crystal	space group	functional	density of states within about 0.2 eV of the Fermi level [states/eV per atom]	mean Fermi velocity [10⁵ m/s]
VRh2Ga	P4/mmm	r²SCAN+SOC	0.631	4.659